Simulation summary

Calculations on intermetallic CaAuSn [Imm2] (r2SCAN-optimized geometry with lattice parameters a < b < c) with LAK + Boltzmann transport with a constant mean free path (remark: not checked against measurements) yield a transverse orbital magnetoresistance Δρ/ρ (averaged over three axes, with field times mean free path at 100 T nm) of 1.1 %, a transverse orbital magnetoresistance Δρ/ρ (averaged over three axes, with field times mean free path at 1000 T nm) of 37 %, a longitudinal orbital magnetoresistance Δρ/ρ (averaged over three axes, with field times mean free path at 100 T nm) of 0.30 % and a longitudinal orbital magnetoresistance Δρ/ρ (averaged over three axes, with field times mean free path at 1000 T nm) of 6.2 %.
With PBEsol + Boltzmann transport with a constant mean free path, we obtain for NiSi2P3 [Imm2] (crystal structure from r2SCAN, cell edges a, c, b in order of increasing length) (remark: not checked against measurements) a transverse orbital magnetoresistance Δρ/ρ (averaged over three axes, with field times mean free path at 100 T nm) of 1.3 %, a transverse orbital magnetoresistance Δρ/ρ (averaged over three axes, with field times mean free path at 1000 T nm) of 43 %, a longitudinal orbital magnetoresistance Δρ/ρ (averaged over three axes, with field times mean free path at 100 T nm) of 0.62 % and a longitudinal orbital magnetoresistance Δρ/ρ (averaged over three axes, with field times mean free path at 1000 T nm) of 18 %.
With r2SCAN + Boltzmann transport with a constant mean free path, we obtain for ZrSn2 [Fddd] (r2SCAN structure, axes a < b < c) (remark: not checked against measurements) a transverse orbital magnetoresistance Δρ/ρ (averaged over three axes, with field times mean free path at 100 T nm) of 1.1 %, a transverse orbital magnetoresistance Δρ/ρ (averaged over three axes, with field times mean free path at 1000 T nm) of 33 %, a longitudinal orbital magnetoresistance Δρ/ρ (averaged over three axes, with field times mean free path at 100 T nm) of 0.45 % and a longitudinal orbital magnetoresistance Δρ/ρ (averaged over three axes, with field times mean free path at 1000 T nm) of 13 %.
With PBEsol + Boltzmann transport with a constant mean free path, we obtain for lanthanum diiodide [I4/mmm] (DFT-r2SCAN optimised crystal structure) (remark: not checked against measurements; without dispersion, so weakly bound layers or chains may lie too far apart) a transverse orbital magnetoresistance Δρ/ρ (averaged over three axes, with field times mean free path at 100 T nm) of 0.29 %, a transverse orbital magnetoresistance Δρ/ρ (averaged over three axes, with field times mean free path at 1000 T nm) of 18 %, a longitudinal orbital magnetoresistance Δρ/ρ (averaged over three axes, with field times mean free path at 100 T nm) of 0.30 % and a longitudinal orbital magnetoresistance Δρ/ρ (averaged over three axes, with field times mean free path at 1000 T nm) of 17 %.
With r2SCAN + Boltzmann transport with a constant mean free path, we obtain for intermetallic ScNiSn [Pnma] (r2SCAN cell and atomic positions, with c > a > b) (remark: not checked against measurements) a transverse orbital magnetoresistance Δρ/ρ (averaged over three axes, with field times mean free path at 100 T nm) of 1.9 %, a transverse orbital magnetoresistance Δρ/ρ (averaged over three axes, with field times mean free path at 1000 T nm) of 39 %, a longitudinal orbital magnetoresistance Δρ/ρ (averaged over three axes, with field times mean free path at 100 T nm) of 1.0 % and a longitudinal orbital magnetoresistance Δρ/ρ (averaged over three axes, with field times mean free path at 1000 T nm) of 19 %.
Calculations on LaPd3S4 [Pm-3n] (r2SCAN structure) with r2SCAN + Boltzmann transport with a constant mean free path (remark: not checked against measurements) yield a transverse orbital magnetoresistance Δρ/ρ (averaged over three axes, with field times mean free path at 100 T nm) of 3.1 %, a transverse orbital magnetoresistance Δρ/ρ (averaged over three axes, with field times mean free path at 1000 T nm) of 69 %, a longitudinal orbital magnetoresistance Δρ/ρ (averaged over three axes, with field times mean free path at 100 T nm) of 1.7 % and a longitudinal orbital magnetoresistance Δρ/ρ (averaged over three axes, with field times mean free path at 1000 T nm) of 19 %.
Calculations on ScPtGe [Pnma] (r2SCAN structure, axes b < a < c) with r2SCAN+SOC + Boltzmann transport with a constant mean free path (remark: not checked against measurements) yield a transverse orbital magnetoresistance Δρ/ρ (averaged over three axes, with field times mean free path at 100 T nm) of 3.0 %, a transverse orbital magnetoresistance Δρ/ρ (averaged over three axes, with field times mean free path at 1000 T nm) of 70 %, a longitudinal orbital magnetoresistance Δρ/ρ (averaged over three axes, with field times mean free path at 100 T nm) of 0.96 % and a longitudinal orbital magnetoresistance Δρ/ρ (averaged over three axes, with field times mean free path at 1000 T nm) of 16 %.
With r2SCAN+SOC + Boltzmann transport with a constant mean free path, we obtain for michenerite (BiPdTe) (DFT-r2SCAN optimised crystal structure) (remark: not checked against measurements; without dispersion, so weakly bound layers or chains may lie too far apart) a transverse orbital magnetoresistance Δρ/ρ (averaged over three axes, with field times mean free path at 100 T nm) of 2.0 %, a transverse orbital magnetoresistance Δρ/ρ (averaged over three axes, with field times mean free path at 1000 T nm) of 63 %, a longitudinal orbital magnetoresistance Δρ/ρ (averaged over three axes, with field times mean free path at 100 T nm) of 1.0 % and a longitudinal orbital magnetoresistance Δρ/ρ (averaged over three axes, with field times mean free path at 1000 T nm) of 25 %.
With r2SCAN+SOC + Boltzmann transport with a constant mean free path, we obtain for the scandium ruthenium germanide Sc4Ru7Ge6 [Im-3m] (DFT-r2SCAN optimised crystal structure) (remark: not checked against measurements) a transverse orbital magnetoresistance Δρ/ρ (averaged over three axes, with field times mean free path at 100 T nm) of 3.0 %, a transverse orbital magnetoresistance Δρ/ρ (averaged over three axes, with field times mean free path at 1000 T nm) of 81 %, a longitudinal orbital magnetoresistance Δρ/ρ (averaged over three axes, with field times mean free path at 100 T nm) of 1.7 % and a longitudinal orbital magnetoresistance Δρ/ρ (averaged over three axes, with field times mean free path at 1000 T nm) of 21 %.
With HSE06 + Boltzmann transport with a constant mean free path, we obtain for intermetallic Cs4Au7Sn2 [R-3m] (DFT-r2SCAN optimised crystal structure) (remark: not checked against measurements) a transverse orbital magnetoresistance Δρ/ρ (averaged over three axes, with field times mean free path at 100 T nm) of 1.5 %, a transverse orbital magnetoresistance Δρ/ρ (averaged over three axes, with field times mean free path at 1000 T nm) of 37 %, a longitudinal orbital magnetoresistance Δρ/ρ (averaged over three axes, with field times mean free path at 100 T nm) of 1.1 % and a longitudinal orbital magnetoresistance Δρ/ρ (averaged over three axes, with field times mean free path at 1000 T nm) of 32 %.
With HSE06 + Boltzmann transport with a constant mean free path, we obtain for TiP-type zirconium monoarsenide (DFT-r2SCAN optimised crystal structure) (remark: not checked against measurements) a transverse orbital magnetoresistance Δρ/ρ (averaged over three axes, with field times mean free path at 100 T nm) of 4.4 %, a transverse orbital magnetoresistance Δρ/ρ (averaged over three axes, with field times mean free path at 1000 T nm) of 110 %, a longitudinal orbital magnetoresistance Δρ/ρ (averaged over three axes, with field times mean free path at 100 T nm) of 2.4 % and a longitudinal orbital magnetoresistance Δρ/ρ (averaged over three axes, with field times mean free path at 1000 T nm) of 38 %.
With HSE06 + Boltzmann transport with a constant mean free path, we obtain for Zr2CS MAX phase [P63/mmc] (r2SCAN structure) (remark: not checked against measurements) a transverse orbital magnetoresistance Δρ/ρ (averaged over three axes, with field times mean free path at 100 T nm) of 3.1 %, a transverse orbital magnetoresistance Δρ/ρ (averaged over three axes, with field times mean free path at 1000 T nm) of 100 %, a longitudinal orbital magnetoresistance Δρ/ρ (averaged over three axes, with field times mean free path at 100 T nm) of 1.3 % and a longitudinal orbital magnetoresistance Δρ/ρ (averaged over three axes, with field times mean free path at 1000 T nm) of 24 %.
Calculations on intermetallic Pd2Ga [Pnma] (r2SCAN cell and atomic positions, with c > a > b) with r2SCAN + Boltzmann transport with a constant mean free path (remark: not checked against measurements) yield a transverse orbital magnetoresistance Δρ/ρ (averaged over three axes, with field times mean free path at 100 T nm) of 1.9 %, a transverse orbital magnetoresistance Δρ/ρ (averaged over three axes, with field times mean free path at 1000 T nm) of 49 %, a longitudinal orbital magnetoresistance Δρ/ρ (averaged over three axes, with field times mean free path at 100 T nm) of 1.1 % and a longitudinal orbital magnetoresistance Δρ/ρ (averaged over three axes, with field times mean free path at 1000 T nm) of 21 %.
Calculations on the lithium platinum hydride Li2PtH2 [Immm] (r2SCAN-optimized geometry with lattice parameters a < b < c) with r2SCAN+SOC + Boltzmann transport with a constant mean free path (remark: not checked against measurements) yield a transverse orbital magnetoresistance Δρ/ρ (averaged over three axes, with field times mean free path at 100 T nm) of 0.95 %, a transverse orbital magnetoresistance Δρ/ρ (averaged over three axes, with field times mean free path at 1000 T nm) of 28 %, a longitudinal orbital magnetoresistance Δρ/ρ (averaged over three axes, with field times mean free path at 100 T nm) of 0.98 % and a longitudinal orbital magnetoresistance Δρ/ρ (averaged over three axes, with field times mean free path at 1000 T nm) of 26 %.
Calculations on C14 Laves phase KAu2 [P63/mmc] (DFT-r2SCAN optimised crystal structure) with LAK + Boltzmann transport with a constant mean free path (remark: not checked against measurements) yield a transverse orbital magnetoresistance Δρ/ρ (averaged over three axes, with field times mean free path at 100 T nm) of 0.77 %, a transverse orbital magnetoresistance Δρ/ρ (averaged over three axes, with field times mean free path at 1000 T nm) of 29 %, a longitudinal orbital magnetoresistance Δρ/ρ (averaged over three axes, with field times mean free path at 100 T nm) of 0.21 % and a longitudinal orbital magnetoresistance Δρ/ρ (averaged over three axes, with field times mean free path at 1000 T nm) of 6.9 %.
With HSE06 + Boltzmann transport with a constant mean free path, we obtain for intermetallic CaCu [P21/m] (r2SCAN cell and atomic positions, with c > a > b) (remark: not checked against measurements) a transverse orbital magnetoresistance Δρ/ρ (averaged over three axes, with field times mean free path at 100 T nm) of 5.7 %, a transverse orbital magnetoresistance Δρ/ρ (averaged over three axes, with field times mean free path at 1000 T nm) of 95 %, a longitudinal orbital magnetoresistance Δρ/ρ (averaged over three axes, with field times mean free path at 100 T nm) of 2.1 % and a longitudinal orbital magnetoresistance Δρ/ρ (averaged over three axes, with field times mean free path at 1000 T nm) of 23 %.